Simulation summary

Crystal & Space group & Functional & Remark & Formation enthalpy [eV atom⁻¹] \\
\hline
InGa3AlAs5 & Imm2 & r2SCAN & - & -0.46 \\
Rb2SrOsO6 & Fm-3m & LDA & doubtful: it includes the strain energy of another functional's geometry & -2.00 \\
ordered CaGe0.5Si0.5 & Amm2, no. 38 & PBEsol & - & -0.64 \\
AgCuAl2Se4 & I-42m, no. 121 & LAK & doubtful: it includes the strain energy of another functional's geometry & -0.70 \\
GaTaO4 & C2/m, no. 12 & optB86b-vdW & doubtful: it includes the strain energy of another functional's geometry & -2.62 \\
Au2Ni3AgIn2 & C222, no. 21 & optB88-vdW & doubtful: it includes the strain energy of another functional's geometry & 0.01 \\
KNaTe & P-62m & LDA & doubtful: it includes the strain energy of another functional's geometry & -1.00 \\
NbPtCu & P-6m2, no. 187 & SCAN+rVV10 & - & -0.55 \\
ordered PtGe0.5Si0.5 & Fm-3m, no. 225 & r2SCAN & - & -0.06 \\
RbAgAu2Se2 & C2/m, no. 12 & optB88-vdW & - & -0.43 \\
K2NaBi & F-43m, no. 216 & PET-OMat-S (machine-learned potential) & - & -0.35 \\
ScGaCO & R-3m, no. 166 & r2SCAN & - & -1.60 \\
MnIn2 & P4/mmm, no. 123 & rSCAN & doubtful: it includes the strain energy of another functional's geometry & -0.04 \\
CsGaGeSeS3 & P1 & PBEsol & - & -0.68 \\
MgRh2NiC & P4/mmm, no. 123 & LAK & doubtful: it includes the strain energy of another functional's geometry & -0.23 \\
La3O4Br & P4/mmm, no. 123 & optB86b-vdW & - & -3.50 \\
ordered SnS0.25Se0.75 & R-3m, no. 166 & PET-OMat-S (machine-learned potential) & - & -0.43 \\
InAl5As3Bi3 & P3m1, no. 156 & SevenNet-l3i5 (machine-learned potential) & - & -0.12 \\
TaSn3S5Se3 & Pm, no. 6 & HSE06 & doubtful: it includes the strain energy of another functional's geometry & -0.51 \\
NbAgCu4 & F-43m & LDA & - & 0.06 \\
ZrPt8 & I4/mmm, no. 139 & r2SCAN & - & -0.55 \\
Au6In & P4/mmm & r2SCAN+rVV10 & - & 0.01 \\
CdB2PbO6 & R-3, no. 148 & PBEsol & - & -1.78 \\
ordered InSb0.6As0.4 & C2, no. 5 & PET-OMAD-S (machine-learned potential) & - & -0.12 \\
K2InBiIBr5 & P1, no. 1 & MS-B86bl & doubtful: it includes the strain energy of another functional's geometry & -1.08 \\
KMg4Bi3 & P4/mmm, no. 123 & PBEsol & - & -0.34 \\
Hf2CuNi & Amm2, no. 38 & SevenNet-0 (machine-learned potential) & - & -0.32 \\
SrRu2O6 & P-31m, no. 162 & HSE06 & - & -1.33 \\
Ca2O2Cl3 & C2/m, no. 12 & optB86b-vdW & doubtful: it includes the strain energy of another functional's geometry & -2.10 \\
PbAl2ZrO6 & P-3m1, no. 164 & r2SCAN & - & -2.73 \\
CaAlSbO & P6_3mc, no. 186 & SOGGA11 & - & -1.52 \\
ordered AlAs0.6Sb0.4 & R3m, no. 160 & MACE-MPA-0 (machine-learned potential) & - & -0.32 \\